TASK on r2SCAN geometries gives 3C-SiC (F-43m) with Ga on 1.56% of the C sites (7.6×10²⁰ cm⁻³) (periodic array of neutral dopants, at the undoped r2SCAN lattice, no spin-orbit coupling) (remark: not checked against measurements) a calculated doping-induced change in the separation of the host-like conduction and valence band edges of 0.134 eV. LAK on r2SCAN geometries predicts that F-43m InP containing 3.1×10²⁰ cm⁻³ of Si_P defects (1.56% of P sites) (periodic array of neutral dopants, at the undoped r2SCAN+rVV10 lattice, no spin-orbit coupling) (remark: the same calculation in HSE06 missed its lab check) has a calculated doping-induced change in the separation of the host-like conduction and valence band edges of -0.076 eV.